DFT-r2SCAN run on amorphous In-Ga-Zn-O (In:Ga:Zn = 5:1:6), Zn atom (bonded to 3 O; to 4 O without the defect; 3.12 Å from the defect) at interstitial H (charge -1; as a hydroxyl; nearest metals Zn at 2.5 Å, Zn at 2.6 Å, Ga at 2.7 Å, In at 2.7 Å and In at 2.8 Å) (remark: such values missed their lab check; a learned potential made the glass; it may ionize in a larger cell; metals trap two of the electrons, and in HSE06 such forms are almost never as stable as charge +1; includes a lasting rearrangement of the glass) finished: C_Q(⁶⁷Zn) = 28.7 MHz, asymmetry parameter of the nuclear quadrupole interaction = 0.35